DFT results

1. adsorbate-free Ir(111), surface Ir atom (bonded to 9 Ir, and to S of the adsorbate; 0.1 Å above the adsorbate-free surface's top heavy atom; one of 3 alike) beside adsorbed atomic S, adsorbed at an areal density of 0.98/nm²: r2SCAN on r2SCAN+rVV10 geometries Bader charge of Ir (ground state) 0.02 e, Bader charge of Ir (with the core hole, counting its charge) -0.14 e
2. a-Al3O3N, reaction Al-N + H2O → Al-OH + H-N of one molecule with one Al-N bond, local environment of one typical 1.82 Å bond: 2 O and 2 N around the attacked Al, 4 Al around the leaving N, whose remaining bonds make 106°, 115° and 127° with that bond: rev-vdW-DF2 on r2SCAN+rVV10 geometries (remark: not checked against measurements; a learned potential made the glass; other bonds change too; the search is unsure in glasses with a metal) energy of the molecule beside the bond before it reacts (relative to the free gas and the empty glass) 0.50 eV
3. rutile-phase TiO2, epitaxial (001) film retaining 50% of the pseudomorphic strain on RuO2, space group P42/mnm, indexed on the ideal rutile cell with a ≤ b, monodomain, fixed strain, T = 0 K: r2SCAN+rVV10 with PBEsol's Born charges and ε∞ (remark: this method missed its lab check; functionals disagree over twofold along one direction; undoped rutile TiO2 comes out much too soft) mean static permittivity 224, static permittivity normal to the film 300, static permittivity along a 186, static permittivity along b 186, static permittivity along c 300
4. gaseous ZrCl, name: zirconium monochloride: ωB97M-V//ωB97X-D3(BJ) (remark: a ground state's spin is unsure) electronic energy of the doublet relative to the quartet 0.00 eV